Simulation summary

Zn(N(CH3)2)(C2H5) adsorbed on Mo(110) | detailed balance with unit sticking on r2SCAN+rVV10//rev-vdW-DF2 (remark: the same calculation in rev-vdW-DF2 missed its lab check on binding energies) | base-10 logarithm of the desorption rate constant in s⁻¹ at 200 °C: -13.7 | base-10 logarithm of the desorption rate constant in s⁻¹ at 300 °C: -8.3 | base-10 logarithm of the desorption rate constant in s⁻¹ at 400 °C: -4.6
MoF5 adsorbed on Mo/Si-terminated tetragonal MoSi2(110) | detailed balance with unit sticking on rev-vdW-DF2 (remark: this method missed its lab check on binding energies) | base-10 logarithm of the desorption rate constant in s⁻¹ at 200 °C: -17.8 | base-10 logarithm of the desorption rate constant in s⁻¹ at 300 °C: -11.4 | base-10 logarithm of the desorption rate constant in s⁻¹ at 400 °C: -7.0
SiCl3CH3(ads) on Ru(0001) | detailed balance with unit sticking on optB88-vdW//rev-vdW-DF2 (remark: the same calculation in rev-vdW-DF2 missed its lab check on binding energies) | base-10 logarithm of the desorption rate constant in s⁻¹ at 200 °C: 9.2 | base-10 logarithm of the desorption rate constant in s⁻¹ at 300 °C: 10.3 | base-10 logarithm of the desorption rate constant in s⁻¹ at 400 °C: 11.1